Computed values

intermetallic NiPtAl5 (No. 160)
functional: DFT-PBEsol
density of states within about 0.2 eV of the Fermi level: 0.400 states/eV per atom

lithium silver copper sulfide (LiAgCuS2) (No. 12), on the lattice of LiAgCuSe2
functional: DFT (LDA)
density of states within about 0.2 eV of the Fermi level: 0.337 states/eV per atom

ordered Ta0.5Nb0.5Co3 (No. 123), -1.2% biaxial strain in the (100) plane
functional: DFT (LDA)
density of states within about 0.2 eV of the Fermi level: 0.979 states/eV per atom
energy relative to the unstrained cell: 4.294 meV/atom
mean in-plane stress, positive in tension: -5.832 GPa

platinum nickel titanium silicide (PtNi3Ti2Si2) (No. 6), -1.2% uniaxial strain along [001]
functional: rSCAN
density of states within about 0.2 eV of the Fermi level: 0.448 states/eV per atom

hcp Mg
functional: DFT-PBE
density of states within about 0.2 eV of the Fermi level: 0.414 states/eV per atom
mean Fermi velocity: 9.645 10⁵ m/s

Pt2NiCu3 (P-3m1), +1% biaxial strain in the (0001) plane
functional: DFT-PBEsol
density of states within about 0.2 eV of the Fermi level: 0.871 states/eV per atom
spin polarisation near the Fermi level: -51.62 %
largest spin moment on one atom: 0.737 μB

intermetallic CoIrAl2 (No. 123)
functional: DFT-PBEsol
density of states within about 0.2 eV of the Fermi level: 0.327 states/eV per atom
spin polarisation near the Fermi level: 13.11 %
largest spin moment on one atom: 0.214 μB
Drude plasma energy (mean over directions): 3.896 eV
Drude plasma energy (in the basal plane): 4.026 eV
Drude plasma energy (along c): 3.621 eV

Zn3SeTe2 (No. 71)
functional: DFT-PBEsol
density of states within about 0.2 eV of the Fermi level: 0.371 states/eV per atom